DFT results

| formula | space group | system | functional | result |
|---|---|---|---|---|
| ordered Hf0.25Ti0.75Ru | R-3m | - | r2SCAN meta-GGA | density ρ 10.02 g/cm3; energy above the lowest-energy combination of other phases 25 meV/atom; cohesive energy per atom 6.52 eV per atom; density of states at the Fermi energy 0.20 per eV per atom |
| CaSnSe2 | R-3m | - | r2SCAN meta-GGA | net magnetic moment μ 0.00 Bohr magnetons per atom |
| Ba24Sr11CrO36 | Pm | (010) surface | r2SCAN meta-GGA | specific surface energy 0.45 J/m² |
| Ca2CrWO6 | P2_1/c | - | a search for hops corrected in HSE06 (with a learned potential, which alone relaxed some or all structures) | HSE06 migration barrier of interstitial Cu along the lowest-energy path 0.614 eV |